Simulation summary

## MgScSi2Te6 in R3
r2SCAN+rVV10 results
ρ_calc: 5.01 g/cm³
energy above the lowest-energy combination of other phases: 54 meV/atom
E_coh: 3.65 eV per atom
DOS at the Fermi level: 0.74 per eV per atom

## Pd5Au3InSn in C2/m
r2SCAN meta-GGA results
ρ_calc: 13.58 g/cm³
energy above the lowest-energy combination of other phases: 12 meV/atom
E_coh: 4.02 eV per atom
DOS at the Fermi level: 0.18 per eV per atom

## NaHgVO4 in Imma
r2SCAN+U results
ρ_calc: 5.96 g/cm³
energy above the lowest-energy combination of other phases: 48 meV/atom

## MgIn2 in I4/mmm
r2SCAN+rVV10 results
ρ_calc: 5.98 g/cm³
energy above the lowest-energy combination of other phases: 32 meV/atom
E_coh: 2.44 eV per atom
DOS at the Fermi level: 0.38 per eV per atom

## K2Mo3O10 in C2/c
r2SCAN meta-GGA results
ρ_calc: 3.57 g/cm³
energy above the lowest-energy combination of other phases: 8 meV/atom
E_coh: 5.34 eV per atom
observed: density 3.64 g/cm³ (single crystal, X-ray density, X-ray diffraction)

## LiMgCdAlO4 in Pc
r2SCAN meta-GGA results
ρ_calc: 4.11 g/cm³
energy above the lowest-energy combination of other phases: 56 meV/atom
E_coh: 4.90 eV per atom

## NaInAl2Se4 in I422
r2SCAN+rVV10 results
ρ_calc: 4.37 g/cm³
energy above the lowest-energy combination of other phases: 47 meV/atom
E_coh: 3.74 eV per atom

## VMo3O8 in P1
r2SCAN meta-GGA results
ρ_calc: 5.99 g/cm³
energy above the lowest-energy combination of other phases: 28 meV/atom
E_coh: 5.91 eV per atom
DOS at the Fermi level: 0.18 per eV per atom

## FeWN2 in P63/mmc
r2SCAN meta-GGA results
ρ_calc: 11.35 g/cm³
energy above the lowest-energy combination of other phases: 78 meV/atom
E_coh: 5.88 eV per atom
DOS at the Fermi level: 0.22 per eV per atom

## CaFeB2 in Pnma
r2SCAN meta-GGA results
ρ_calc: 4.02 g/cm³
energy above the lowest-energy combination of other phases: 167 meV/atom
E_coh: 4.93 eV per atom
DOS at the Fermi level: 0.28 per eV per atom

## Fe4Pt3Au in P4/mmm
r2SCAN meta-GGA results
ρ_calc: 14.75 g/cm³
energy above the lowest-energy combination of other phases: 34 meV/atom
E_coh: 5.12 eV per atom
DOS at the Fermi level: 0.52 per eV per atom

## LuScC in C2/m
r2SCAN meta-GGA results
ρ_calc: 6.71 g/cm³
energy above the lowest-energy combination of other phases: 3 meV/atom
E_coh: 5.85 eV per atom
DOS at the Fermi level: 0.48 per eV per atom

## Mg15V2O18 in P-31m
HSE06 hybrid DFT results
ρ_calc: 3.77 g/cm³
energy above the lowest-energy combination of other phases: 24 meV/atom

## NiCu2Au5 in P4/mmm
r2SCAN meta-GGA results
ρ_calc: 16.00 g/cm³
energy above the lowest-energy combination of other phases: 32 meV/atom
E_coh: 3.70 eV per atom
DOS at the Fermi level: 0.38 per eV per atom

## GdTiNbO6 in P21/c
r2SCAN meta-GGA results
ρ_calc: 5.55 g/cm³
energy above the lowest-energy combination of other phases: 23 meV/atom
E_coh: 6.94 eV per atom

## fergusonite LaNbO4 in C2/c
r2SCAN meta-GGA results
ρ_calc: 5.86 g/cm³
energy above the lowest-energy combination of other phases: -83 meV/atom
E_coh: 7.03 eV per atom
observed: density 5.906 g/cm³ (monoclinic, powder, X-ray density, XRD unit cell)

## MgSn2(BO3)2(CO3)2 in R-3
r2SCAN+rVV10 results
ρ_calc: 4.25 g/cm³
E_coh: 5.81 eV per atom

## K2HfO3 in Immm
r2SCAN+rVV10 results
ρ_calc: 5.72 g/cm³
energy above the lowest-energy combination of other phases: 189 meV/atom
E_coh: 5.45 eV per atom

## KNa7 in Fm-3m
r2SCAN meta-GGA results
ρ_calc: 0.99 g/cm³
energy above the lowest-energy combination of other phases: 26 meV/atom
E_coh: 1.03 eV per atom
DOS at the Fermi level: 0.49 per eV per atom

## Ca6PbSiO2 in Fm-3m
r2SCAN meta-GGA results
ρ_calc: 3.90 g/cm³
energy above the lowest-energy combination of other phases: 8 meV/atom
E_coh: 4.26 eV per atom

## PtIn in P213
r2SCAN meta-GGA results
ρ_calc: 14.32 g/cm³
E_coh: 4.57 eV per atom
DOS at the Fermi level: 0.277 per eV per atom

## B1 CrN
r2SCAN meta-GGA results
ρ_calc: 6.17 g/cm³
energy above the lowest-energy combination of other phases: -315 meV/atom
E_coh: 5.00 eV per atom
observed: density 6.141 g/cm³ (cubic, X-ray density), cohesive energy 5.14 eV per atom (NaCl type)

## RbBO2 in R-3c
r2SCAN meta-GGA results
ρ_calc: 3.30 g/cm³
energy above the lowest-energy combination of other phases: -51 meV/atom
E_coh: 5.60 eV per atom

## VMn5RhIr5Pd in I4mm
r2SCAN meta-GGA results
ρ_calc: 13.91 g/cm³
energy above the lowest-energy combination of other phases: 57 meV/atom
E_coh: 5.52 eV per atom
DOS at the Fermi level: 0.62 per eV per atom

## scrutinyite-type SnO2
r2SCAN meta-GGA results
ρ_calc: 7.02 g/cm³
energy above the lowest-energy combination of other phases: 17 meV/atom
E_coh: 4.79 eV per atom
observed: SnO2 (P42/mnm): cohesive energy 1381.1 kJ/mol, or 4.7714 eV per atom (atomisation enthalpy at 298 K); SnO2 (cassiterite, P42/mnm): density 6.95 g/cm³ (single crystal)

## BeSnN2 in P3m1
r2SCAN+rVV10 results
ρ_calc: 6.27 g/cm³
energy above the lowest-energy combination of other phases: 230 meV/atom
E_coh: 4.55 eV per atom

## La3WO6Cl3 in P63/m
r2SCAN+rVV10 results
ρ_calc: 6.43 g/cm³
energy above the lowest-energy combination of other phases: -54 meV/atom
E_coh: 6.53 eV per atom

## α-As2Te3 in C2/m
r2SCAN+rVV10 results
ρ_calc: 6.03 g/cm³
energy above the lowest-energy combination of other phases: -8 meV/atom
E_coh: 2.72 eV per atom
observed: density 6 g/cm³ (300 K), cohesive energy 2.64 eV per atom (heats of formation)

## Pt2HfIn in Fm-3m
DFT (PBEsol) results
ρ_calc: 16.18 g/cm³
energy above the lowest-energy combination of other phases: 67 meV/atom
DOS at the Fermi level: 0.50 per eV per atom

## BaTmCuS3 in Pnma
r2SCAN meta-GGA results
ρ_calc: 5.49 g/cm³
energy above the lowest-energy combination of other phases: 41 meV/atom

## Li3Sr4CuAs4 in P63/mmc
r2SCAN+rVV10 results
ρ_calc: 4.42 g/cm³
energy above the lowest-energy combination of other phases: 17 meV/atom
E_coh: 3.55 eV per atom

## Ti10O19 in C2/m
r2SCAN meta-GGA results
ρ_calc: 3.98 g/cm³
energy above the lowest-energy combination of other phases: 37 meV/atom
E_coh: 6.74 eV per atom
DOS at the Fermi level: 0.20 per eV per atom
observed: Ti10O19 (phase not stated): cohesive energy 6.5508 eV per atom (0 K)